First-principles data

| Crystal | Symmetry | System | Method | Lowest zone-center optical phonon frequency (negative if imaginary) [1/cm] |
|---|---|---|---|---|
| AsTe | Fm-3m | +1% biaxial strain in the (001) plane | rev-vdW-DF2 | 124.8 |
| NbWCN | Pmm2 | - | GGA-PBEsol | 203.6 |
| Ag5CuSn2 | Pmm2 | - | PET-OMAD-S (machine-learned potential) | 21.54 |
| MoSSe | P-6m2 | (0001) biaxial strain, ε_∥ = +2%, ε_⊥ = 0 | MACE-MPA-0+D3(BJ) (machine-learned potential) | 16.63 |
| NaTaOH3 | P-1 | - | PET-OMat-S (machine-learned potential) | -331.8 |
| TaAs | I41md | -3% biaxial strain in the (110) plane | PET-OMat-S (machine-learned potential) | 128.5 |
| wurtzite indium mononitride | P63mc | (10-10) biaxial strain, ε = +0.75% | GGA-PBEsol | 82.88 |
| HgSiNAs | P3m1 | - | GGA-PBE | 51.75 |
| AgAlO2 | Pna21 | -1.2% biaxial strain in the (010) plane | GGA-PBEsol | 46.91 |
| Hf2TiS3Se3 | - | two-dimensional structure, under an in-plane biaxial strain of +2% | PET-OMat-S+D3(BJ) (machine-learned potential) | 52.83 |
| Sc3BSn | Pm-3m | - | DFT-LDA | 129.6 |
| PbCdTe2 | P3m1 | - | GGA-PBEsol | 10.04 |
| zinc-blende SiGe | F-43m | -1.5% biaxial strain in the (001) plane | SevenNet-0 (machine-learned potential) | 333.9 |
| AlLuTa2O8 | P2 | - | MACE-MPA-0 (machine-learned potential) | 84.63 |
| β-trisilicon tetranitride | - | under uniaxial strain of -1% in the [1-100] direction | GGA-PBE | 173.2 |
| P4SeS5 | Cm | - | PET-MAD-S 1.6+D3(BJ) (machine-learned potential) | -37.12 |